First-principles data

Q: What does r2SCAN+rVV10 give for monoclinic Mg2MoWSe8 in C2, #5 (remark: doubtful: the cell and its end members may not have kept one structure)?
A: The energy of mixing from MgWSe4 and MgMoSe4 in the C2/c structure is -0.116 meV/atom.